Simulation summary

double perovskite Sr₂MgMoO₆ (space group I4/m) | DFT (r2SCAN) | highest lattice vibrational frequency 824 cm⁻¹ | mean vibrational frequency 333 cm⁻¹ | Debye temperature from the mean lattice vibrational frequency 640 K | width of the largest phonon bandgap 72 cm⁻¹ | zero-point vibrational energy (ZPVE) 62.0 meV/atom | specific heat at constant volume at 298 K 0.501 J/(g K)
palladium chromium tin oxide PdCrSnO₆ (space group P4₂nm) | DFT (r2SCAN) | highest lattice vibrational frequency 760 cm⁻¹ | mean vibrational frequency 401 cm⁻¹ | Debye temperature from the mean lattice vibrational frequency 769 K | width of the largest phonon bandgap 31 cm⁻¹ | zero-point vibrational energy (ZPVE) 74.6 meV/atom | specific heat at constant volume at 298 K 0.436 J/(g K)
K3DySi2O7 (space group P63/mcm) | DFT (r2SCAN) | highest lattice vibrational frequency 1060 cm⁻¹ | mean vibrational frequency 377 cm⁻¹ | Debye temperature from the mean lattice vibrational frequency 722 K | width of the largest phonon bandgap 176 cm⁻¹ | zero-point vibrational energy (ZPVE) 70.0 meV/atom | specific heat at constant volume at 298 K 0.540 J/(g K)
magnesium zinc telluride Mg₃ZnTe₄ (space group P-43m) | r²SCAN+rVV10 | highest lattice vibrational frequency 296 cm⁻¹ | maximum longitudinal phonon frequency at the Gamma point 296 cm⁻¹ | mean vibrational frequency 152 cm⁻¹ | Debye temperature from the mean lattice vibrational frequency 292 K | width of the largest phonon bandgap 65 cm⁻¹ | zero-point vibrational energy (ZPVE) 28.3 meV/atom
cadmium sulfide CdS (space group Pmmn) | r²SCAN+rVV10 | highest lattice vibrational frequency 346 cm⁻¹ | mean vibrational frequency 169 cm⁻¹ | Debye temperature from the mean lattice vibrational frequency 324 K | width of the largest phonon bandgap 34 cm⁻¹ | zero-point vibrational energy (ZPVE) 31.4 meV/atom | specific heat at constant volume at 298 K 0.321 J/(g K); vs experimental value: CdS (wurtzite, P63mc): Debye temperature 220 K
Ge₂ON₂ (space group Cmc2₁) | DFT (r2SCAN) | highest lattice vibrational frequency 961 cm⁻¹ | maximum longitudinal phonon frequency at the Gamma point 961 cm⁻¹ | mean vibrational frequency 463 cm⁻¹ | Debye temperature from the mean lattice vibrational frequency 888 K | width of the largest phonon bandgap 250 cm⁻¹ | zero-point vibrational energy (ZPVE) 86.1 meV/atom
alpha-CrPO₄ | r²SCAN+U | highest lattice vibrational frequency 1282 cm⁻¹ | maximum longitudinal phonon frequency at the Gamma point 1276 cm⁻¹ | mean vibrational frequency 522 cm⁻¹ | Debye temperature from the mean lattice vibrational frequency 1002 K | width of the largest phonon bandgap 112 cm⁻¹ | zero-point vibrational energy (ZPVE) 97.1 meV/atom
silver bismuth aluminum sulfide Ag₂BiAlS₄ (space group Pmn2₁) | DFT (r2SCAN) | highest lattice vibrational frequency 483 cm⁻¹ | maximum longitudinal phonon frequency at the Gamma point 482 cm⁻¹ | mean vibrational frequency 183 cm⁻¹ | Debye temperature from the mean lattice vibrational frequency 351 K | width of the largest phonon bandgap 60 cm⁻¹ | zero-point vibrational energy (ZPVE) 34.1 meV/atom